DFT results

formula  space group  system  functional  remark  result
GdIr3C  Pm-3m  -  DFT (PBEsol)  -  ΔHf -0.2 eV per atom
NiMnPdCo  R3m  1/1 superlattice  PBEsol+DMFT  -  maximum PM-phase persistent d-shell moment 2.728 μB; maximum short-time (τ = 0) d-shell moment 3.154 μB
Cd2ScLaCs2S6  C2/m  1/1 superlattice  SOGGA  -  average electron effective mass 1.05 mₑ
MgZnC  P4/nmm  1 + 1 superlattice  DFT (PBEsol)  doubtful  average ε∞ 10.79; directionally averaged long-wavelength refractive index 3.284
ordered AlSb0.5As0.5  Cmmm  1/1 superlattice  EV93  -  average ε∞ 9.304; strong-absorption edge at α = 10 × 10⁴ cm⁻¹ 2.657 eV; reflectance at 589 nm 31.95 %; real refractive index (589 nm) 3.599; extinction coefficient at 589 nm 0.080; real refractive index (193 nm) 0.958
VNbC2  P4/mmm  1/1 superlattice  rMS-RPBEl  -  mean atomic volume 10 Å³ per atom
Zr4Ta2BiSb  P4/mmm  1 + 1 superlattice  OFR2  -  ΔHf -0.3 eV per atom
SnPbCdZnRb4  Cm  -  DFT (r2SCAN)  -  calculated Eg 0.5 eV
Ni4MoV  Pmmn  2/2 superlattice  PET-OMat-S (machine-learned potential)  -  mean atomic volume 12 Å³ per atom
Zr3Cd  I4/mmm  -  DFT (r2SCAN)  -  density of electronic states g(E) within roughly 0.4 eV on either side of the Fermi level 0.923 states/eV per atom
Pd3Zn  P6_3/mmc  -  SevenNet-l3i5 (machine-learned potential)  -  mean atomic volume 15 Å³ per atom
GaCoFeGe  P4/nmm  1/1 superlattice  DFT (PBEsol)  -  ΔHf -0.2 eV per atom
PtPdV  Pmmn  2/2 superlattice  HSEsol+SOC  -  calculated Eg 0.0 eV
Ca2Ni3CuGe2  P3m1  -  hybrid DFT (HSE06)  -  calculated Eg 0.0 eV
Ta6FeRu  Amm2  1 + 1 superlattice  hybrid DFT (HSE06)  -  density of electronic states g(E) within roughly 0.4 eV on either side of the Fermi level 0.500 states/eV per atom
NiMnN  P2/m  1/1 superlattice  SevenNet-0 (machine-learned potential)  -  ΔHf -0.1 eV per atom
Ta4InGa  C2/m  -  DFT (r2SCAN)  -  mean bond length at the Ta site for 10-fold coordination 2.898 Å
Bi2Pb2S5  -  2D sheet, bilayer, 180° twist, S above subsurface S  rev-vdW-DF2  -  E_vac − E_VBM 6.2 eV